Q: What does DFT (LDA) give for HfZrTi2S8 (P2) (remark: doubtful: it includes the strain energy of another functional's geometry)?
A: The formation energy is -1.45 eV/atom.

Task: estimate the DFT-PBE result for the yttrium scandium nitride YSc$_{2}$N$_{3}$ (Immm, No. 71) (remark: doubtful: it includes the strain energy of another functional's geometry).
Answer: formation energy -1.80 eV/atom

Task: estimate the PET-OMAD-S (machine-learned potential) result for copper indium telluride (CuInTe$_{2}$) (C2/m, No. 12).
Answer: formation energy -0.12 eV/atom
In the lab, CuInTe2 (I-42d) shows a formation enthalpy of -107.1 kJ/mol, or -0.2775 eV/atom.

Q: What does DFT (LDA) give for copper(II) selenide (CuSe) (Pmmn, No. 59)?
A: The formation energy is -0.06 eV/atom.
In the lab, CuSe (α, P63/mmc) shows a formation enthalpy of -39.5 kJ/mol (298.15 K, direct synthesis calorimetry).

Q: What does DFT (r2SCAN) give for tetragonal lithium indium oxide?
A: The formation energy is -1.99 eV/atom.

Task: estimate the PET-OMat-S (machine-learned potential) result for intermetallic TiMoAl$_{4}$ (P2/m, No. 10).
Answer: formation energy -0.31 eV/atom

Task: estimate the DFT-PBE result for F$_{2}$HNa$_{3}$ (C2/m, No. 12).
Answer: formation energy -1.87 eV/atom

Q: What does DFT-PBE give for GaAl5As5P (Pm)?
A: The formation energy is -0.48 eV/atom.